Computed values

h-BN (P6_3/mmc), V_N-Be_B associate, at the measured lattice, charge +1, spin 1/2, about Cs symmetry, nucleus: B with 3 N at 1.42 to 1.45 Å, 2.53 Å from the atom with the most spin by DD-PBE0 on HSE06 geometries (remark: this charge is never the stable one) => isotropic ¹¹B hyperfine coupling constant 25.2 MHz, b(¹¹B) (A∥ = a + 2b) 1.59 MHz, C_Q(¹¹B) 3.70 MHz, site spin magnetisation (Voronoi-cell integration) 0.006 electrons